Calculated properties

| crystal | case | method | remark | result |
|---|---|---|---|---|
| gas-phase reaction Mo(CO)5 + cyclo[NHSiH2NHSiH2] → MoH(cyclo[NSiH2NHSiH2])(CO)5 | second reactant: a molecular model of a silazane ring of two Si; surface modeled: silicon nitride | PW6B95-D3(BJ)//ωB97X-D3(BJ) | not checked against measurements; a structure keeps a stray imaginary mode | Δ‡H at 298 K (singlet PES, referenced to separated reactants) 90.9 kJ mol⁻¹ |
| gas-phase SiH(NSi2H6) fragmenting into Si(NSi2H6) and atomic hydrogen | - | B2GP-PLYP-D3(BJ)//ωB97X-D3(BJ) | not checked against measurements | bond dissociation energy (BDE) at 0 K 3.10 eV |
| gas-phase dissociation In(CH2tBu)Cl2 → InCl2 + CH2tBu | - | B2GP-PLYP-D3(BJ)//ωB97X-D3(BJ) | not checked against measurements | bond dissociation energy (BDE) at 0 K 2.66 eV |
| gas-phase dissociative ionization e⁻ + SiMe2(OEt) → SiMe2 + OEt⁺ (rearranged) + 2 e⁻ | - | PBE0-D3(BJ)//ωB97X-D3(BJ) | not checked against measurements | thermodynamic threshold (T = 0 K) 10.13 eV |
| dissociation step c-CH(O)CHCHCHCH(ad) → c-C5H5(ad) + O(ad) on rhodium (211) | - | RPBE//rev-vdW-DF2 | - | E_TS − E_IS, with the adsorbed reactant as initial state 0.79 eV |
| (0001)-oriented α-Al2O3 with its surface hydroxylated to 15.3 bridging OH per nm² | In atom (bonded to 3 C, and to O of the surface) of intact adsorbed InMe3, at a coverage of 0.73/nm² | HSE06 ΔSCF on r2SCAN+rVV10 geometries | its lab check passed, but had no case like this; its calibration, in a metal, may not carry over | E_B(In 3d5/2) (adsorbate-free surface E_vac = 0, calibrated to one experimental line) 448.45 eV |
| the reaction Ta(NH)I2* → Ta(HI)NI* on N-terminated ε-TaN(10-11) | - | r2SCAN+rVV10//rev-vdW-DF2 | the same calculation in rev-vdW-DF2 missed its lab check | E_TS − E_IS, with the adsorbed reactant as initial state 2.84 eV |
| low quartz (SiO2) | point defect Cu(i), net spin moment: 1 μB for charge 0, 0 μB for charge -1, metastable defect configuration for charge 0 | hybrid DFT (HSE06) | one charge is never the lowest (negative U); such values missed their lab check | full width at half maximum of the emission band at 0 K for electron capture at charge 0 0.57 eV; emission bandwidth at 0 K for hole capture by a center of charge -1 0.55 eV |
| a 4-atom Al cluster on monolayer WSe2 | lowest form found, unreacted with the surface | DFT (PBEsol) | the same calculation in r2SCAN+rVV10 missed its lab check | −E_form per atom of the adsorbed cluster, relative to isolated adatoms (positive = stable) 0.92 eV; adatom detachment energy (one atom, final state an isolated adatom) 1.91 eV; per-atom energy with the bulk metal as zero 1.64 eV; mean adsorption energy per atom relative to free atoms (positive = exothermic) 2.17 eV; reaction energy for dissociation into adsorbed fragments of 2 and 2 atoms 2.54 eV |
| amorphous InGaZnO4 | O atom (bonded to 1 In, 1 Ga and 2 Zn; 3.60 Å from the defect) at an O vacancy (charge +2; the missing O was bonded to 1 Ga and 3 Zn; nearest metals Zn at 2.1 Å, Zn at 2.1 Å, Ga at 2.1 Å, Zn at 2.3 Å and Ga at 3.1 Å) | HSE06 on r2SCAN geometries | such values missed their lab check; a learned potential made the glass | oxygen-17 quadrupolar coupling C_Q 3.08 MHz |
| bare W(110) | C atom (bonded to 3 H and C) of intact adsorbed BuOH, coverage 0.88 per nm² | PBEsol ΔSCF on r2SCAN+rVV10 geometries | its lab check passed, but had no case like this; the hole is probably overscreened in this small cell | C 1s core-electron binding energy (CEBE) from E_F on a scale anchored to one measured line 284.73 eV |
| fluorine incorporated in place of oxygen in an amorphous Ga-Zn-O network (Ga-to-Zn ratio of 1 to 2) | O site, d(Ga–O) = 1.86, 1.87 Å and d(Zn–O) = 2.00 Å in the defect-free cell | HSE06 (relaxed in HSE06) | a learned potential made the glass; not checked against measurements; one site in one model; includes a lasting rearrangement of the glass | trap depth E_c − E_t (+/−) -0.35 eV |